cubic BaPbNb2O6 (space group Fm-3m), at 7.5 GPa / DFT-LDA / computed energy band gap: 0.00 eV
BaScO3 (space group Pm-3m) / DFT (PBEsol) / computed energy band gap: 0.00 eV